An O atom (neighbours Ga at 1.83 Å (which has 4 O), Zn at 2.07 Å (4 O), Zn at 2.07 Å (3 O), In at 2.14 Å (6 O); 3.06 Å from the defect) at an O vacancy (charge +2; the missing O was bonded to 1 In, 1 Ga and 1 Zn; nearest metals Zn at 2.1 Å, In at 2.5 Å, Ga at 3.0 Å, Ga at 3.1 Å and Ga at 3.5 Å) in InGaZnO₄ (amorphous, quench rate = 270 K/ps) (1 eV broadening, energy scale calibrated to ZnO's measured peak) was studied in r²SCAN with a full core hole (remark: not checked against measurements; a learned potential made the glass), where its peak absorption cross section at the oxygen K edge (1st peak out of 3) equals 1.10 Mb, its peak absorption cross section at the oxygen K edge (2nd peak out of 3) equals 1.06 Mb and its O K-edge NEXAFS cross section at the 3rd of 3 maxima equals 0.60 Mb.
gaseous SnCl2(OPh) (name: dichloro(phenoxo)tin) was studied in ωB97M-V//ωB97X-D3(BJ) (remark: not checked against measurements), where its EA_adiab equals 3.86 eV.
Within ωB97X-D3(BJ), the product complex of the gas-phase ligand exchange Ru(CH3)Cp(CO)2 + BH3 → RuHCp(CO)2 + BH2CH3 (singlet) is found to have an entropy minus the summed entropies of the isolated reactants, all at 1 bar and 298 K of -138.4 J/(mol K), a r(Ru–B) for the extra bond linking the two reactants of 2.78 angstrom, a Ru–B Mayer BO (additional inter-reactant bond) of 0.17 and a Hirshfeld charge of the first reactant fragment of 0.26 e.
Within optB88-vdW//rev-vdW-DF2, the reaction of adsorbed TiHI₃ with adsorbed H to form adsorbed TiI₃ and adsorbed H₂ on the Al-terminated (110) facet of Al₃Ti (remark: the same calculation in rev-vdW-DF2 missed its lab check; the saddle is only one stage's, and another may be higher; DFT didn't follow the whole path) is found to have an activation barrier with respect to the separately adsorbed reactants of 0.86 eV.